Calculated properties

At the r2SCAN+U level, the (111) surface plane of Ni4TiGeO8 (F-43m) (top layer a half layer of Ni, then 4 O and Ti, from the bulk band edges) shows a conduction band minimum below the vacuum level of 1.88 eV.
At the r2SCAN level, the (101) surface plane of lenaite (AgFeS2) (top layer Ag, then S, from the bulk band edges) shows a conduction band minimum below the vacuum level of 5.12 eV.
According to r2SCAN+rVV10, the (100) surface of La4N2Se3 (C2/c) (ending in half a plane of Se over Se and La, from the bulk band edges) has a conduction band minimum below the vacuum level of 3.86 eV.
At the r2SCAN level, the (101) surface plane of GaAlTeO6 (P4_2nm) (top layer O, then Ga, O, O and Te, from the bulk band edges) shows a conduction band minimum below the vacuum level of 4.85 eV.